DFT results

Al(111) (clean surface), ordered monolayer of the carboxylic acid C3H6O2 (R-COOH → RCOO* + ½ H2, R = ethyl), coverage 4.84 molecules nm⁻², 1 per surface cell | optB88-vdW on rev-vdW-DF2 geometries (remark: not checked against measurements; noisy by about 0.05 eV) | bare-surface work function Φ_0: 4.26 eV
Ir(111) (clean surface), ordered monolayer of the sulfonic acid C12H26O3S (R-SO3H → RSO3* + ½ H2, R = dodecyl), coverage 3.93 molecules nm⁻², 1 per surface cell | BEEF-vdW on rev-vdW-DF2 geometries (remark: not checked against measurements) | bare-surface work function Φ_0: 5.71 eV